Within r2SCAN, Tl9CeTe6 (thallium cerium telluride) (I4/m) is found to have a crystallographic density Dx of 8.35 g/cc, a decomposition energy ΔEd (compound minus competing phases) of -24 meV per atom and a cohesive energy per atom of 2.87 eV atom⁻¹. Within PBE, PN2H (C2) is found to have a crystallographic density Dx of 1.72 g/cc and a cohesive energy per atom of 4.39 eV atom⁻¹.